Computed values

## TaVGaC in P-3m1
r²SCAN results
first-neighbor distance r(V–C): 2.04 Å
first-neighbor distance r(Ta–C): 2.16 Å
first-neighbor distance r(V–Ga): 2.69 Å

## Cs4(O2)6Br in Im-3
r²SCAN results
volume per atom: 22.8 Å^3/atom